Computed values

Q: What does SCAN+rVV10 give for HfSiCSn (space group P3m1)?
A: The density of states within about 0.2 eV of the Fermi energy is 0.538 states/eV per atom and the avg. Fermi velocity v_F is 2.905 10⁵ m/s.

Q: What does MS-B86bl give for RuMoW (space group P4/nmm) (on the lattice of NbMoRu)?
A: The density of states within about 0.2 eV of the Fermi energy is 0.695 states/eV per atom.

Q: What does DFT (PBEsol) give for Ta4WMoRu2 (space group Amm2)?
A: The density of states within about 0.2 eV of the Fermi energy is 0.335 states/eV per atom, the Hill shear modulus is 123.0 GPa, the Hill-averaged Young's modulus is 320.0 GPa, the isotropic Poisson ratio (VRH) is 0.301, the isotropic aggregate V_P is 5.242 km/s and the transverse wave speed c_T in a polycrystalline solid is 2.797 km/s.

Task: estimate the BLYP result for CdZnAg2Au4 (space group I4/mmm) (+3% uniaxial strain along [110]).
Answer: density of states within about 0.2 eV of the Fermi energy 0.292 states/eV per atom

Q: What does rev-vdW-DF2 give for Mg4PdAg2 (space group R-3m)?
A: The density of states within about 0.2 eV of the Fermi energy is 0.377 states/eV per atom.

Q: What does r2SCAN meta-GGA give for Nb2Hf (space group Cmcm) (on the lattice of TiNb2)?
A: The density of states within about 0.2 eV of the Fermi energy is 1.110 states/eV per atom.

Q: What does DFT (PBEsol) give for NiLaO4 (space group P-1)?
A: The density of states within about 0.2 eV of the Fermi energy is 0.520 states/eV per atom, the electron spin polarization in an energy window around E_F is -78.67 % and the maximum site-projected spin moment is 0.517 Bohr magnetons.

Task: estimate the HSE06 hybrid DFT result for PdHf2Si2 (space group Immm).
Answer: density of states within about 0.2 eV of the Fermi energy 0.401 states/eV per atom

Task: estimate the mBEEF result for RuPt2AgAl2 (space group P-4m2).
Answer: density of states within about 0.2 eV of the Fermi energy 0.688 states/eV per atom

Task: estimate the DFT-LDA result for GaZnHfMg (space group Pmmm) (+0.75% biaxial strain in the (010) plane).
Answer: density of states within about 0.2 eV of the Fermi energy 0.346 states/eV per atom and avg. Fermi velocity v_F 6.160 10⁵ m/s

Task: estimate the DFT-LDA result for CoRhP (space group P4/nmm).
Answer: density of states within about 0.2 eV of the Fermi energy 0.766 states/eV per atom

Task: estimate the r2SCAN meta-GGA result for W2HfSi2C5 (space group P3m1).
Answer: density of states within about 0.2 eV of the Fermi energy 0.498 states/eV per atom

Task: estimate the DFT-LDA result for AlIn2NAs2 (space group P3m1).
Answer: density of states within about 0.2 eV of the Fermi energy 0.119 states/eV per atom

Q: What does HSE12s+SOC give for Mo2WTaC4 (space group Pmm2)?
A: The density of states within about 0.2 eV of the Fermi energy is 0.324 states/eV per atom.

Q: What does DFT (PBEsol) give for PtYAs (space group P-6m2)?
A: The density of states within about 0.2 eV of the Fermi energy is 0.399 states/eV per atom, the avg. Fermi velocity v_F is 5.431 10⁵ m/s, the Hill shear modulus is 47.24 GPa, the Hill-averaged Young's modulus is 125.5 GPa, the elastic tensor component C11 is 238.9 GPa and the elastic tensor component C12 is 158.2 GPa.

Q: What does BEEF-vdW give for CuAg2SiSSe3 (space group Cm)?
A: The density of states within about 0.2 eV of the Fermi energy is 0.712 states/eV per atom.